Simulation summary

r²SCAN run on Ca2 In3 Y2 (R-3m, rhombohedral) finished: V/N = 30.4 Å^3/atom
r²SCAN run on Al5 Si6 Sr4 (Cmc2_1, orthorhombic) finished: V/N = 23.1 Å^3/atom
r²SCAN run on Ca3 Cu4 Ge4 (Immm, orthorhombic) finished: V/N = 19.0 Å^3/atom
r²SCAN run on Rb2Rh3S4 (Fmmm) finished: V/N = 24.0 Å^3/atom
r²SCAN+rVV10 run on Sb1 Sc5 Te4 (Immm, orthorhombic) finished: V/N = 25.2 Å^3/atom
r²SCAN run on C4 Fe1 Lu2 (Ibam, orthorhombic) finished: V/N = 12.0 Å^3/atom
r²SCAN+U+rVV10 run on Cs2PbCoBr6 (C2/m) finished: V/N = 35.0 Å^3/atom
r²SCAN run on Al1 Si1 Zr2 (P2_1/m, monoclinic) finished: V/N = 18.8 Å^3/atom